First-principles data

PBEsol on rescaled r2SCAN geometries run on IrAl in Pm3̄m, free-standing (110) slab, 4.02 nm thick,, 19 ML, T = 300 K, I ∥ [001] (remark: not checked against measurements) finished: ballistic conductance normalised to width = 21.0 G₀/nm, ballistic conductance normalised to cross-sectional area = 0.405 ×10¹⁵ S/m², conductance per unit cross section relative to bulk in the ballistic limit = 1.18, conductivity relative to bulk at the same constant relaxation time = 0.936